DFT results

Compound & Space group & Theory & Electron density of states mass [m_e] & Effective density of conduction states at 300 K [per cm³] & Distance to the next conduction band [eV] & Hole mass [m_e] & Hole density of states mass [m_e] & Effective density of valence states at 300 K [per cm³] \\
\hline
K4Ge2O19B8H2 & C2/c, no. 15 & r²SCAN & 0.76 & 1.7e+19 & 0.05 & 23 & 15 & 1.5e+21 \\